Computed values

HSE predicts that Re replacing Ti (Re_Ti) in tetragonal O3SrTi [I4/mcm, No. 140] (charge +2, spin 1/2, about C1 symmetry, nucleus: Re with 6 O at 1.84 to 1.96 Å, part of the defect and with the most spin) (remark: transition-metal guests' couplings missed their lab check; some of the distortion may be the host's own; the orbital term is left out, and may be large) has an anisotropic ¹⁸⁷Re hyperfine constant b (A∥ = a + 2b) of -229 MHz.